HISS + one-dimensional multiphonon theory with HSE06 coupling gives the (N_C–v_C) defect complex in 4H-SiC (space group P6_3mc, no. 186) (at the h site of C and the k site of C, spin moment 1 μB in charge state 0 and 0 μB in charge state -1) (remark: such values missed their lab check badly, and real capture can be far faster) a σn (direct multiphonon, 300 K, q = 0) of 4.3e-18 cm².